crystal, space group, method, remark, highest Γ-point phonon frequency [cm^-1]
CoCrP₂, No. 26, MACE-MPA-0 (machine-learned potential), without LO-TO splitting, 373
Fe₄CoAl₂, No. 166, EAM (force field), without LO-TO splitting, 317